Computed values

## isolated Mo adatom at an Sb-alloyed close-packed step edge on Mo(110) (Sb in alternate edge sites)
transition-state theory on RPBE with r2SCAN+rVV10's prefactor results
remark: the same calculation in r2SCAN+rVV10 missed its lab check on barriers; the adatom is metastable, as it's lower once it enters or rearranges the surface; the added element's arrangement is assumed
hop frequency per pathway for crossing the descending step at 25 °C: 2e-35 s⁻¹
hop frequency per pathway for crossing the descending step at 100 °C: 6.2e-26 s⁻¹
hop frequency per pathway for crossing the descending step at 250 °C: 4.2e-15 s⁻¹
hop frequency per pathway for crossing the descending step at 400 °C: 4.3e-09 s⁻¹